star-C4 adsorbed on Ir(211), star-C4: three bare carbon atoms around a fourth / rev-vdW-DF2 (remark: the surface itself rearranges) / shortest bond from adsorbate C to surface Ir 1.92 Å / longest C-C bond length within the adsorbate 1.48 Å